Calculated properties

1. dicobalt hexacarbonyl tert-butylacetylene adsorbed on amorphous HfO2 with 6.7 OH per nm², molecularly adsorbed at 0.42 per nm²: r2SCAN+rVV10 (remark: not checked against measurements; one small patch, and a learned potential made the glass) adsorption energy E_ads (negative = exothermic) -1.21 eV
2. gas-phase Si(OCH₃)₄···Al(CH₃)₃ adduct formed prior to ligand exchange to Si(CH₃)(OCH₃)₃ and Al(CH₃O)(CH₃)₂, spin multiplicity 1: PBE0-D3(BJ)//ωB97X-D3(BJ) (remark: not checked against measurements) ΔH_298 with respect to the isolated reactants -73.7 kJ mol⁻¹
3. amorphous 10:1:1 indium-gallium-zinc oxide, O atom (bonded to 2 In and 1 Zn; 1.60 Å from the defect) at interstitial H (charge +1; as a hydroxyl; nearest metals Zn at 2.2 Å, In at 2.6 Å, In at 2.7 Å, In at 2.8 Å and In at 2.9 Å): r2SCAN (remark: not checked against measurements; a learned potential made the glass; without the cell's charged background, about 0.2 eV higher per unit of positive charge; with the core hole its sign may differ) O 1s binding energy shift in the initial-state approximation, relative to the O mean in the pristine film -0.19 eV, O 1s BE shift (initial state only, same atom, defective minus pristine) 0.34 eV
4. clean (0001) surface of ruthenium, bis(cyclopentadienyl)dihydridomolybdenum adsorbed, at a gas pressure of 10 Pa, in a 1.01 nm² simulation cell: transition-state theory on optB88-vdW//r2SCAN+rVV10 (remark: not checked against measurements; crowded by its periodic images; the adsorbed molecule has a nearly broken bond) log10(equilibrium coverage) of the molecularly adsorbed species at 250 °C, as a fraction of sites and with reactions neglected 0.0
5. a-InGaZnO₄, O atom (bonded to 1 In, 1 Ga and 2 Zn; 2.99 Å from the defect) at an O vacancy holding two H (charge +2; as one H on metal and a hydroxyl; the missing O was bonded to 3 In and 1 Zn; nearest metals Zn at 1.7 Å, In at 2.2 Å, In at 2.3 Å, In at 2.5 Å and Zn at 3.0 Å): HSE06 on r2SCAN geometries (remark: such values missed their lab check; a learned potential made the glass) C_Q(¹⁷O) 4.11 MHz
6. N vacancy near the Si₃N₄/polar-GaN interfaces, depth 5.3 Å in a-Si₃N₄ from interface 2 with the N face (0001̄) of GaN, site with 3 Si neighbours, E_F = E_V(GaN), referenced to isolated N₂ molecules: HSE06 (remark: one site in one model; includes a wider rearrangement of the stack; not checked against measurements) formation energy of the defect with charge q = +2 -0.34 eV
7. GaN, Ga-site Rh (Rh_{Ga}), spin-polarized, total moment 1 μB at charge state +1 and 2 μB at charge state 0: DD-r2SCAN (remark: such values missed their lab check) structural relaxation energy of the q = +1 state from the atomic positions of the q = 0 state 0.59 eV, Huang–Rhys factor in charge state +1, starting from the geometry of charge state 0 12, effective phonon frequency ħΩ for charge state +1 in the +1/0 configuration coordinate diagram 44 meV, structural relaxation energy of the q = 0 state from the atomic positions of the q = +1 state 0.64 eV, Huang–Rhys factor in charge state 0, starting from the geometry of charge state +1 13, effective phonon frequency ħΩ for charge state 0 in the +1/0 configuration coordinate diagram 44 meV
8. amorphous 1:3:6 indium-gallium-zinc oxide, Ga atom (neighbours O at 1.81, 1.81, 1.87 and 1.99 Å; nearest metal Zn at 2.87 Å; 5.68 Å from the defect) at an O vacancy holding one H (charge 0; as H on metal; the missing O was bonded to 1 Ga and 3 Zn; nearest metals Ga at 1.8 Å, Zn at 1.9 Å, Zn at 2.2 Å, Zn at 2.7 Å and Zn at 3.3 Å): LAK on r2SCAN geometries (remark: a learned potential made the glass; this form is never the stable one in HSE06) site-projected s spin magnetisation (PAW sphere) 0.003 electrons, p-projected spin density integrated over the atomic PAW sphere 0.017 electrons, l = 2 spin population in the atom's PAW augmentation sphere 0.018 electrons
9. amorphous oxide of In and Zn in the atomic ratio 2:1, O atom (bonded to 3 In and 1 Zn; 3.54 Å from the defect) at interstitial H (charge +1; as a hydroxyl; nearest metals Zn at 2.3 Å, In at 2.6 Å, In at 2.7 Å, In at 2.8 Å and In at 2.8 Å): r2SCAN (remark: such values missed their lab check; a learned potential made the glass) C_Q(¹⁷O) -3.45 MHz, EFG asymmetry parameter η 0.34
10. h-BN-like GaN with 45.8% Sc substitution on the cation sublattice, layers constrained to be planar, fully relaxed, single Ga₂₆Sc₂₂N₄₈ SQS: PBEsol (remark: not checked against measurements) ΔE relative to wurtzite 92.9 meV per formula unit
11. CH2CHCCH adsorbed on Mo(110): rev-vdW-DF2 (remark: this method missed its lab check) E_ads (negative if bound) -4.90 eV, ΔE_form (ref. CH₄(g) and H₂(g)) 2.00 eV
12. one O atom on free-standing graphene with a single C vacancy, at the transition state for passing through: r2SCAN+rVV10 (remark: the top is no saddle, but the path's highest minimum) guest–midplane distance 0.20 Å, Bader charge q on the O atom -1.07 e, magnetic moment in the PAW sphere of O 0.00 μB, minimum O(guest)–C(sheet) distance 1.49 Å, max. atomic displacement (sheet) 0.26 Å, host-sheet strain energy E_strain 0.28 eV